Calculated properties

Formula & Symmetry & Method & Result \\
\hline
monoclinic Cu₂MnGeTe₂S₂ & C2, No. 5 & r2SCAN & elastic modulus c46 0.5 GPa \\
triclinic C₁₃H₂₂B₂N₂Zn & P-1, No. 2 & r²SCAN+rVV10 & elastic modulus c45 -0.2 GPa; elastic modulus c46 0.1 GPa; elastic modulus c56 0.5 GPa \\
Ba3V4O13 & C2/c & r2SCAN & elastic modulus c46 -3.0 GPa \\
tetragonal Cu₂WTe₄ & I-42m, No. 121 & r²SCAN+rVV10 & elastic modulus c11 69.5 GPa; elastic modulus c12 15.3 GPa; elastic modulus c13 12.0 GPa; elastic modulus c33 33.3 GPa; elastic modulus c44 13.0 GPa; elastic modulus c66 25.8 GPa \\
tetragonal lithium calcium silicate & I-42m, No. 121 & r2SCAN & elastic modulus c11 234 GPa; elastic modulus c12 50.0 GPa; elastic modulus c13 74.8 GPa; elastic modulus c33 108 GPa; elastic modulus c44 71.9 GPa; elastic modulus c66 56.1 GPa \\
triclinic Mn₁₃Fe₂ & P-1, No. 2 & r2SCAN & elastic modulus c11 194 GPa; elastic modulus c12 54.0 GPa; elastic modulus c13 4.5 GPa; elastic modulus c22 138 GPa; elastic modulus c23 63.0 GPa; elastic modulus c33 185 GPa \\
Sc2Fe6Ge3 & P-62m & r2SCAN & elastic modulus c11 145 GPa; elastic modulus c12 96.1 GPa; elastic modulus c13 79.8 GPa; elastic modulus c33 208 GPa; elastic modulus c44 67.3 GPa \\
triclinic K₂Na₂P₄O₁₂·2H₂O & P-1, No. 2 & r2SCAN & elastic modulus c45 0.5 GPa; elastic modulus c46 1.5 GPa; elastic modulus c56 0.1 GPa \\